[harmonic transition-state theory on optB88-vdW//rev-vdW-DF2] fluorine transfer from adsorbed SiFCH3 to the Si-terminated (10-11) surface of hexagonal MoSi2 to form adsorbed SiCH3 (remark: the same calculation in rev-vdW-DF2 missed its lab check on barriers): 200 °C forward rate constant, log10(k/s⁻¹) = 7.3, 300 °C forward rate constant, log10(k/s⁻¹) = 8.2, 400 °C forward rate constant, log10(k/s⁻¹) = 8.8, log10 of the reverse rate constant in s⁻¹ at 300 °C, per site at unit coverages = 7.5
[harmonic transition-state theory on RPBE//rev-vdW-DF2] Al(CH3)Cl* → AlCl* + CH3* on Al/Ni-terminated NiAl(110): 200 °C forward rate constant, log10(k/s⁻¹) = 3.1, 300 °C forward rate constant, log10(k/s⁻¹) = 4.7, 400 °C forward rate constant, log10(k/s⁻¹) = 5.8, log10 of the reverse rate constant in s⁻¹ at 300 °C, per site at unit coverages = 11.3
[harmonic transition-state theory on optB88-vdW//rev-vdW-DF2] reaction Ir(MeCp)(chd)* → Ir(cyclo[CH2CHCHCHCHCH])(MeCp)* + H* on Ir(111) precovered with 3.7 NH per nm², 1.61 nm² cell, chd: 1,3-cyclohexadiene (remark: the same calculation in rev-vdW-DF2 missed its lab check on clean surfaces' barriers; the barrier may be too high, as the path starts above the reactants' lowest state; the layer rearranges into a higher form than its reference, and a lower one may exist; the search may have missed a lower arrangement of the layer; may be too fast, as any rise to the separated fragments isn't counted): 200 °C forward rate constant, log10(k/s⁻¹) = -1.0, 300 °C forward rate constant, log10(k/s⁻¹) = 1.4, 400 °C forward rate constant, log10(k/s⁻¹) = 3.0, log10(reaction probability per collision from the gas) at 300 °C, site blocking by the layer ignored = -6.9
[harmonic transition-state theory on optB88-vdW//rev-vdW-DF2] bond scission in MoO(OH)Cl2* to give MoOCl2* and OH* on a β-Mo2N(001) slab terminated by Mo and N atoms (remark: the same calculation in rev-vdW-DF2 missed its lab check on barriers): 200 °C forward rate constant, log10(k/s⁻¹) = 1.6, 300 °C forward rate constant, log10(k/s⁻¹) = 3.7, 400 °C forward rate constant, log10(k/s⁻¹) = 5.2, log10 of the reverse rate constant in s⁻¹ at 300 °C, per site at unit coverages = 10.1